[r²SCAN] tetragonal Na2ZnP2O7 (P4_2/mnm): distance to the next valence band = 0.11 eV
[r²SCAN+rVV10] triclinic C30H32N2 (P-1): distance to the next valence band = 0.19 eV
[r²SCAN] rhombohedral YBiO3 (R3c): distance to the next valence band = 0.00 eV
[r²SCAN] Na4Li5(BO3)3 (C2/c): distance to the next valence band = 0.00 eV
[r²SCAN+rVV10] cubic Fr2LiTlBr6 (Fm-3m): distance to the next valence band = 0.00 eV
[r²SCAN+rVV10] tetragonal CaPb4Se5 (I4/mmm): distance to the next valence band = 0.03 eV
[r²SCAN+rVV10] orthorhombic Ba2HgSb2 (Cmc2_1): distance to the next valence band = 0.03 eV
[r²SCAN] monoclinic Mg10TiSnO8(BO3)4 (C2/m): distance to the next valence band = 0.00 eV
[r²SCAN+rVV10] rhombohedral TlIn2GaCl6 (R3): distance to the next valence band = 0.92 eV
[r²SCAN+rVV10] triclinic C24H32N6O2S4 (P-1): distance to the next valence band = 0.17 eV
[r²SCAN+rVV10] CsRb3Br4 (Cmmm): distance to the next valence band = 0.00 eV
[r²SCAN+rVV10] BPS4 (P222): distance to the next valence band = 0.55 eV
[r²SCAN] rhombohedral CaGeO3 (R-3): distance to the next valence band = 0.07 eV
[r²SCAN+rVV10] triclinic LiH4IO6·H2O (P-1): distance to the next valence band = 0.08 eV
[r²SCAN+rVV10] TlCeS2Cl (P21/m): distance to the next valence band = 0.01 eV
[r²SCAN] monoclinic Mg4SiS6 (Cc): distance to the next valence band = 0.00 eV
[r²SCAN+rVV10] monoclinic KNaZrS3 (C2/c): distance to the next valence band = 0.01 eV
[r²SCAN] orthorhombic Nd2TiO5: distance to the next valence band = 0.00 eV
[r²SCAN+rVV10] orthorhombic Rb2NaVS4 (Fddd): distance to the next valence band = 0.00 eV
[r²SCAN+rVV10] hexagonal CsTbTe2 (P6_3/mmc): distance to the next valence band = 0.00 eV
[r²SCAN+rVV10] C4H8AgFN8 (P-1): distance to the next valence band = 0.27 eV
[r²SCAN] Rb3K2TlF6 (C2/m): distance to the next valence band = 1.48 eV
[r²SCAN+rVV10] trigonal HgGaSeCl (P3m1): distance to the next valence band = 2.15 eV
[r²SCAN] YZn3As3 (P63/mmc): distance to the next valence band = 0.00 eV